Computed values

We ran r2SCAN meta-GGA on rhombohedral Cl6GaTi in #148 and found that its volume is 22.0 Å³/atom.
When WAgCoCu in F-43m is calculated with DFT-LDA, the mean Fermi velocity is 1.955 10⁵ m/s and the spin polarisation near the Fermi level is -32.69 %.
When tetragonal Au2FeNi in #99 is calculated with GGA-PBEsol, the volume is 14.1 Å³/atom.
We ran r2SCAN meta-GGA on monoclinic Al6As2N3Sb in #8 and found that its calculated band gap is 0.00 eV.
We ran DFT-LDA on C4H12Br4FeAs in F-43m (+4.5% shear strain between [001] and [110]) and found that its calculated band gap is 0.91 eV.
When monoclinic CdF4H2 in #12 is calculated with r2SCAN+D3(BJ) (remark: doubtful), the volume is 10.5 Å³/atom.
We ran r2SCAN meta-GGA on triclinic Li3NaO4Pt in #1 (Cm ordering, 54% unlike pairs) and found that its volume is 10.7 Å³/atom.
We ran WC on tetragonal NbPt5Zn2 in #139 (remark: doubtful: it includes the strain energy of another functional's geometry) and found that its formation energy is -0.67 eV/atom.
We ran r2SCAN meta-GGA on Sc4GaC2Pb in P-6m2 and found that its formation energy is -0.74 eV/atom.
We ran HSE06 hybrid DFT on delafossite CuO2Y in #166 ((10-10)-plane biaxial strain: +2.4%, cell clamped out of plane) and found that its calculated band gap is 3.86 eV. When unstrained CuO2Y (phase not stated) is measured, the optical gap is 3.5 eV.
We ran MS-PBEl on ScTa2Al4 in I4/mmm and found that its density of states within about 0.2 eV of the Fermi level is 0.388 states/eV per atom.
When tetragonal Pb3O4 (red lead) in #135 (under uniaxial strain of -3.6% in the [110] direction, other dimensions fixed) is calculated with GGA-PBEsol, the hole mass (harmonic mean over directions) is 0.954 m_e, the energy relative to the unstrained cell is 6.611 meV/atom and the uniaxial stress, positive in tension is -2.959 GPa.